{"compound": "SiBCN (amorphous, 8 at% H, model formula Si₂₈B₂₄N₅₄C₈H₁₀)", "system": "reaction B-N + NH3 → B-NH2 + H-N of one molecule with one B-N bond, at one 1.44 Å bond picked as typical, with the attacked B bonded to 2 N and 1 C, and the leaving N to 2 B and 1 Si at angles of 98° and 129° to the bond, in the product", "method": "r2SCAN+rVV10", "remark": "the glass is a bond-switching model; the attacked bond doesn't fully break", "Bader charge of the attacked B [e]": 2.15, "Bader charge of the leaving N [e]": -1.94, "Bader charge of the molecule's N [e]": -1.55, "Bader charge of the transferred H [e]": 0.41}